With LDA on r2SCAN+rVV10 geometries, we obtain for a free-standing (100) slab of monoclinic (P21/c) ZrO2 with 6 cation layers (28 Å² surface cell, 2 H2O added to each of the top and bottom faces) (remark: not checked against measurements) an energy relative to the bulk monoclinic (P21/c) phase and free H2O at 0 K of -156.3 meV per cation.